transition-state theory on ωB97M-V//r2SCAN+rVV10 gives the reaction O-H* + Hf(NEtMe)4 → O-Hf(NEtMe)3* + HNEtMe (Hf(NEtMe)4 = tetrakis(ethylmethylamido)hafnium) at a full inhibitor layer of (dimethylamino)trimethylsilane (bound by SiMe3(NMe2) + H* → SiC3H9* + C2H7N; 2.8 per nm²), less one molecule per cell, on OH-terminated amorphous SiO2 (4.1 OH nm⁻²) (at a gas pressure of 10 Pa, in a 1.45 nm² simulation cell) (remark: not checked against measurements; one patch of a glass that a learned potential made; the slab has a lower form; with estimated vibrations) a Arrhenius activation energy of desorption of the gaseous product (250 °C) of 0.76 eV and a log10 of the rate constant of desorption of the gaseous product in s⁻¹ (250 °C) of 10.8.